First-principles data

Within r²SCAN, an O atom (bonded to 4 Zn; 3.40 Å from the defect) at an O vacancy (charge +2; the missing O was bonded to 4 Zn; nearest metals Zn at 2.1 Å, Zn at 2.5 Å, Zn at 2.6 Å, Zn at 2.7 Å and Zn at 3.7 Å) in amorphous In-Zn-O with In:Zn = 1:5 (remark: such values missed their lab check; a learned potential made the glass; includes a lasting rearrangement of the glass) is found to have a quadrupole coupling C_Q of ¹⁷O of -2.59 MHz and a field-gradient asymmetry η of 0.35.
An O atom (bonded to 2 In, 1 Ga and 1 Zn; 2.80 Å from the defect) at interstitial H (charge -1; as H on metal; nearest metals Zn at 1.6 Å, In at 1.9 Å, Zn at 2.9 Å, In at 3.1 Å and Ga at 3.2 Å) in a-InGaZnO4 obtained at a quenching rate of 270 K ps⁻¹ was studied in HSE06 on r2SCAN geometries (remark: such values missed their lab check; a learned potential made the glass; usually not the lowest form at this charge), where its quadrupole coupling C_Q of ¹⁷O equals -2.74 MHz.
Within r²SCAN, an O atom (bonded to 4 In; 2.94 Å from the defect) at an O vacancy holding one H (charge -1; as H on metal; the missing O was bonded to 3 In; nearest metals In at 2.1 Å, In at 2.2 Å, In at 2.4 Å, Ga at 2.9 Å and In at 3.5 Å) in amorphous mixed oxide of indium, gallium and zinc in the atomic proportions 10:1:1 (remark: such values missed their lab check; a learned potential made the glass; it may ionize in a larger cell; metals trap two of the electrons, and in HSE06 such forms are almost never as stable as charge +1; includes a lasting rearrangement of the glass; the sign means little, as η is near 1) is found to have a quadrupole coupling C_Q of ¹⁷O of 1.90 MHz and a field-gradient asymmetry η of 0.96.
Within HSE06 on r2SCAN geometries, an O atom (bonded to 3 In; to 4 In without the defect; 3.36 Å from the defect) at an O vacancy holding one H (charge +1; as H on metal; the missing O was bonded to 2 In and 1 Ga; nearest metals Ga at 1.8 Å, In at 2.6 Å, In at 2.6 Å, Ga at 2.9 Å and In at 3.6 Å) in amorphous In-Ga oxide (In:Ga = 3:1) (remark: such values missed their lab check; a learned potential made the glass; the sign means little, as η is near 1) is found to have a quadrupole coupling C_Q of ¹⁷O of 3.70 MHz.
An O atom (bonded to 1 In and 2 Ga at 1.81 to 2.23 Å) in amorphous In-Ga-O with In:Ga = 1:1 (pristine structure from quench run 2) was studied in HSE06 on r2SCAN geometries (remark: such values missed their lab check; a learned potential made the glass), where its quadrupole coupling C_Q of ¹⁷O equals 5.12 MHz.
An O atom (bonded to 2 In and 1 Ga at 1.79 to 2.07 Å) in amorphous mixed oxide of indium, gallium and zinc in the atomic proportions 2:2:1 (pristine structure from quench run 1) was studied in r²SCAN (remark: such values missed their lab check; a learned potential made the glass), where its quadrupole coupling C_Q of ¹⁷O equals 5.44 MHz and its field-gradient asymmetry η equals 0.12.
Within r²SCAN, an O atom (bonded to 2 In and 1 Ga; 2.61 Å from the defect) at an O vacancy holding one H (charge +1; as H on metal; the missing O was bonded to 4 In; nearest metals In at 2.1 Å, In at 2.3 Å, In at 2.3 Å, In at 2.5 Å and Ga at 3.5 Å) in amorphous mixed oxide of indium, gallium and zinc in the atomic proportions 3:1:2 (remark: such values missed their lab check; a learned potential made the glass) is found to have a quadrupole coupling C_Q of ¹⁷O of 5.42 MHz and a field-gradient asymmetry η of 0.52.
An O atom (bonded to 3 Ga at 1.84 to 2.02 Å) in amorphous Ga-Zn-O with Ga:Zn = 5:1 (pristine structure from quench run 1) was studied in HSE06 on r2SCAN geometries (remark: such values missed their lab check; a learned potential made the glass), where its quadrupole coupling C_Q of ¹⁷O equals -5.53 MHz.
An O atom (bonded to 1 In, 1 Ga and 2 Zn at 1.94 to 2.15 Å) in amorphous mixed oxide of indium, gallium and zinc in the atomic proportions 3:1:1 (pristine structure from quench run 1) was studied in r2SCAN with semicore states (remark: such values missed their lab check; a learned potential made the glass), where its quadrupole coupling C_Q of ¹⁷O equals -3.02 MHz.
Within LAK on r2SCAN geometries, an O atom (bonded to 1 In, 2 Ga and 1 Zn; 3.05 Å from the defect) at an O vacancy (charge 0; the missing O was bonded to 2 In and 2 Ga; nearest metals Ga at 1.5 Å, Ga at 1.9 Å, In at 2.4 Å, In at 2.5 Å and Zn at 3.5 Å) in amorphous mixed oxide of indium, gallium and zinc in the atomic proportions 4:2:3 (remark: such values missed their lab check; a learned potential made the glass; it may ionize in a larger cell) is found to have a quadrupole coupling C_Q of ¹⁷O of -3.15 MHz.
Within LAK on r2SCAN geometries, an O atom (neighbours Ga at 1.89 Å (which has 4 O), In at 2.07 Å (4 O), In at 2.30 Å (6 O); 2.07 Å from the defect) at an O vacancy (charge +2; the missing O was bonded to 4 In; nearest metals In at 2.1 Å, In at 2.2 Å, In at 2.6 Å, In at 2.9 Å and In at 3.5 Å) in amorphous In-Ga-Zn oxide (In:Ga:Zn = 2:1:1) (remark: such values missed their lab check; a learned potential made the glass) is found to have a quadrupole coupling C_Q of ¹⁷O of 5.99 MHz and a field-gradient asymmetry η of 0.46.
An O atom (bonded to 3 Ga; 2.50 Å from the defect) at an O vacancy holding one H (charge -1; as H on metal; the missing O was bonded to 3 Ga; nearest metals Ga at 1.8 Å, Ga at 1.9 Å, Ga at 2.3 Å, Zn at 3.1 Å and Zn at 3.2 Å) in amorphous Ga-Zn-O with Ga:Zn = 1:1 was studied in HSE06 on r2SCAN geometries (remark: such values missed their lab check; a learned potential made the glass; metals trap two of the electrons, and in HSE06 such forms are almost never as stable as charge +1), where its quadrupole coupling C_Q of ¹⁷O equals 5.35 MHz.
Within LAK on r2SCAN geometries, an O atom (bonded to 3 In; to 4 In without the defect; 1.98 Å from the defect) at an O vacancy (charge 0; the missing O was bonded to 4 In; nearest metals In at 1.8 Å, In at 2.2 Å, In at 2.9 Å, In at 3.0 Å and In at 3.1 Å) in non-crystalline In2O3 (remark: such values missed their lab check; a learned potential made the glass; it may ionize in a larger cell; includes a lasting rearrangement of the glass) is found to have a quadrupole coupling C_Q of ¹⁷O of -3.34 MHz.
An O atom (bonded to 3 In at 2.02 to 2.26 Å) in amorphous mixed oxide of indium, gallium and zinc in the atomic proportions 3:2:1 (pristine structure from quench run 2) was studied in HSE06 on r2SCAN geometries (remark: such values missed their lab check; a learned potential made the glass), where its quadrupole coupling C_Q of ¹⁷O equals 4.50 MHz.
Within LAK on r2SCAN geometries, an O atom (bonded to 1 In and 3 Zn; 3.30 Å from the defect) at an O vacancy (charge 0; the missing O was bonded to 4 Zn; nearest metals Zn at 1.5 Å, Zn at 1.9 Å, Zn at 2.2 Å, Zn at 2.3 Å and Zn at 3.3 Å) in amorphous In-Zn-O with In:Zn = 1:3 (remark: such values missed their lab check; a learned potential made the glass; includes a lasting rearrangement of the glass) is found to have a quadrupole coupling C_Q of ¹⁷O of -2.18 MHz.
An O atom (bonded to 2 Ga and 2 Zn; 2.83 Å from the defect) at interstitial H (charge -1; as H on metal; nearest metals Ga at 1.6 Å, Zn at 1.9 Å, Ga at 2.5 Å, Zn at 3.2 Å and Zn at 3.5 Å) in amorphous mixed oxide of indium, gallium and zinc in the atomic proportions 1:3:6 was studied in LAK on r2SCAN geometries (remark: such values missed their lab check; a learned potential made the glass; usually not the lowest form at this charge; the sign means little, as η is near 1), where its quadrupole coupling C_Q of ¹⁷O equals 2.54 MHz.
An O atom (bonded to 2 In and 1 Ga; 2.97 Å from the defect) at an O vacancy holding one H (charge -1; as H on metal; the missing O was bonded to 1 In, 1 Ga and 2 Zn; nearest metals Zn at 1.9 Å, Zn at 1.9 Å, In at 2.5 Å, Ga at 2.9 Å and In at 3.4 Å) in amorphous mixed oxide of indium, gallium and zinc in the atomic proportions 1:1:2 was studied in r²SCAN (remark: such values missed their lab check; a learned potential made the glass; it may ionize in a larger cell; metals trap two of the electrons, and in HSE06 such forms are almost never as stable as charge +1; includes a lasting rearrangement of the glass), where its quadrupole coupling C_Q of ¹⁷O equals 5.02 MHz and its field-gradient asymmetry η equals 0.85.
An O atom (bonded to 1 In and 3 Zn; 3.58 Å from the defect) at an O vacancy holding one H (charge +1; as H on metal; the missing O was bonded to 2 In and 2 Zn; nearest metals Zn at 2.0 Å, Zn at 2.1 Å, In at 2.1 Å, In at 2.4 Å and Zn at 3.4 Å) in amorphous In-Zn-O with In:Zn = 1:2 was studied in HSE06 on r2SCAN geometries (remark: such values missed their lab check; a learned potential made the glass), where its quadrupole coupling C_Q of ¹⁷O equals 2.69 MHz.
An O atom (bonded to 1 In and 3 Ga; 2.63 Å from the defect) at interstitial H (charge -1; as a hydroxyl; nearest metals Ga at 2.5 Å, In at 2.5 Å, Ga at 2.6 Å, Ga at 3.0 Å and Ga at 3.0 Å) in amorphous In-Ga-Zn oxide (In:Ga:Zn = 2:3:1) was studied in LAK on r2SCAN geometries (remark: such values missed their lab check; a learned potential made the glass; it may ionize in a larger cell; metals trap two of the electrons, and in HSE06 such forms are almost never as stable as charge +1), where its quadrupole coupling C_Q of ¹⁷O equals 3.41 MHz.
An O atom (neighbours Ga at 1.87 Å (which has 5 O), Ga at 1.89 Å (5 O), Ga at 1.89 Å (4 O); 2.71 Å from the defect) at an O vacancy (charge +2; the missing O was bonded to 3 Ga; nearest metals Ga at 1.9 Å, Ga at 2.1 Å, Ga at 2.3 Å, Ga at 3.0 Å and Ga at 3.1 Å) in amorphous Ga2O3 was studied in LAK on r2SCAN geometries (remark: such values missed their lab check; a learned potential made the glass; includes a lasting rearrangement of the glass), where its quadrupole coupling C_Q of ¹⁷O equals 5.14 MHz and its field-gradient asymmetry η equals 0.59.
Within HSE06 on r2SCAN geometries, an O atom (bonded to 2 Ga and 1 Zn; 2.51 Å from the defect) at an O vacancy holding two H (charge 0; as two H on metals; the missing O was bonded to 1 In, 1 Ga and 2 Zn; nearest metals Zn at 1.7 Å, Ga at 1.9 Å, Zn at 2.3 Å, In at 2.4 Å and Zn at 3.5 Å) in amorphous mixed oxide of indium, gallium and zinc in the atomic proportions 1:3:2 (remark: such values missed their lab check; a learned potential made the glass) is found to have a quadrupole coupling C_Q of ¹⁷O of 4.28 MHz.
Within LAK on r2SCAN geometries, an O atom (bonded to 2 In and 2 Zn; 2.90 Å from the defect) at interstitial H (charge -1; as H on metal; nearest metals Zn at 1.6 Å, Ga at 1.8 Å, In at 3.0 Å, Zn at 3.5 Å and In at 3.5 Å) in amorphous mixed oxide of indium, gallium and zinc in the atomic proportions 2:1:2 (remark: such values missed their lab check; a learned potential made the glass; usually not the lowest form at this charge; includes a lasting rearrangement of the glass) is found to have a quadrupole coupling C_Q of ¹⁷O of -1.65 MHz.
An O atom (bonded to 2 In and 2 Zn at 1.96 to 2.26 Å) in amorphous In-Zn-O with In:Zn = 1:1 (pristine structure from quench run 1) was studied in LAK on r2SCAN geometries (remark: such values missed their lab check; a learned potential made the glass; the sign means little, as η is near 1), where its quadrupole coupling C_Q of ¹⁷O equals -0.87 MHz.
Within LAK on r2SCAN geometries, an O atom (bonded to 2 In, 1 Ga and 1 Zn; 2.54 Å from the defect) at interstitial H (charge -1; as H on metal; nearest metals In at 1.8 Å, Ga at 2.0 Å, Ga at 2.6 Å, Zn at 2.8 Å and In at 3.4 Å) in amorphous mixed oxide of indium, gallium and zinc in the atomic proportions 5:1:3 (remark: such values missed their lab check; a learned potential made the glass; usually not the lowest form at this charge) is found to have a quadrupole coupling C_Q of ¹⁷O of 2.48 MHz.
An O atom (bonded to 1 In and 3 Zn at 1.96 to 2.14 Å) in amorphous mixed oxide of indium, gallium and zinc in the atomic proportions 2:1:3 (pristine structure from quench run 1) was studied in r2SCAN with semicore states (remark: such values missed their lab check; a learned potential made the glass), where its quadrupole coupling C_Q of ¹⁷O equals -2.02 MHz.
Within r²SCAN, an O atom (bonded to 2 Ga and 1 Zn; 3.61 Å from the defect) at interstitial H (charge -1; as a hydroxyl; nearest metals Zn at 2.4 Å, Zn at 2.5 Å, Zn at 2.6 Å, Zn at 2.8 Å and Ga at 2.8 Å) in amorphous Ga-Zn-O with Ga:Zn = 2:1 (remark: such values missed their lab check; a learned potential made the glass; metals trap two of the electrons, and in HSE06 such forms are almost never as stable as charge +1; includes a lasting rearrangement of the glass) is found to have a quadrupole coupling C_Q of ¹⁷O of 4.19 MHz and a field-gradient asymmetry η of 0.42.
An O atom (bonded to 2 Ga and 1 Zn; 3.21 Å from the defect) at interstitial H (charge -1; as H on metal; nearest metals Zn at 1.6 Å, In at 1.9 Å, Ga at 2.8 Å, In at 2.9 Å and In at 2.9 Å) in amorphous mixed oxide of indium, gallium and zinc in the atomic proportions 1:2:1 was studied in r²SCAN (remark: such values missed their lab check; a learned potential made the glass; usually not the lowest form at this charge), where its quadrupole coupling C_Q of ¹⁷O equals 5.15 MHz and its field-gradient asymmetry η equals 0.61.